| Crystal | Symmetry | Case | Method | Computed band gap [eV] |
|---|---|---|---|---|
| Cd$_{3}$MgS$_{2}$Te$_{2}$(010) surface | Cm, No. 8 | 6.5 Å film | HSE06 | 2.65 |
| Zn$_{4}$CdS$_{2}$Te$_{3}$(010) surface | Cm, No. 8 | 8.3 Å film | HISS | 3.16 |